PET-OMat-S (machine-learned potential) gives AuCu2I3 (P3m1) (+1.2% [11-20] uniaxial strain) an energy relative to the unstrained cell of 0.400 meV/atom and a uniaxial stress, positive in tension of 0.349 GPa.